DFT results

Compound  Symmetry  System  Theory  DOS within ~0.2 eV of EF [states/eV per atom]  Spin polarization near the Fermi level [%]
U2NiZnSn2  P-6m2  +1% biaxial strain in the (0001) plane  HSE06 hybrid DFT  0.568  18.90